DFT results

DFT (LDA) predicts that a two-dimensional crystal of Ga$_2$SeS (R3m, No. 160) (layer number N = 1) (remark: doubtful) has an IP of 6.32 eV. DFT-PBEsol predicts that the (010) facet of potassium nitrite (P2$_1$/c, No. 14) (film thickness 14.3 Å) has an IP of 5.13 eV. MS-B86bl gives the (001) surface of MgSnSi2O6 (C2/c) (10.3 Å film) an IP of 5.61 eV. TPSS gives the (11$\bar{2}$0) facet of Zn$_3$S$_2$Se (P3m1, No. 156) (film thickness 7.7 Å) an IP of 5.95 eV. DFT-HSE06 gives the (010) surface of Zr2TiGeO8 (Imm2) (9.9 Å film) an IP of 8.16 eV. r2SCAN+D3(BJ)-ATM predicts that the (100) facet of CuScOS (P4/nmm, No. 129) (film thickness 10.8 Å) (remark: doubtful: the cells may differ in a second way, such as a distortion that only some of them made, so their differences needn't come from the stated change) has an IP of 4.26 eV. rVV10 predicts that a two-dimensional crystal of SnTeS$_4$ (P2/m, No. 10) (thickness of 4 layers) has an IP of 6.22 eV. HSE06+D3(BJ) predicts that a two-dimensional crystal of Mo$_4$TiS$_8$Se$_2$ (Cm, No. 8) (layer number N = 1) (remark: doubtful) has an IP of 5.96 eV. mBEEF predicts that the (100) facet of ZnLiRbO$_2$ (I$\bar{4}$m2, No. 119) (film thickness 7.0 Å) has an IP of 4.56 eV. BEEF-vdW predicts that a two-dimensional crystal of ZrS$_2$Br$_2$ has an IP of 6.51 eV. DFT-r2SCAN predicts that a two-dimensional crystal of Hf$_3$S$_2$SeTe$_3$ has an IP of 4.95 eV. DFT-r2SCAN predicts that the (100) facet of ZnAg$_2$SiO$_4$ (I$\bar{4}$, No. 82) (film thickness 4.9 Å) has an IP of 5.62 eV.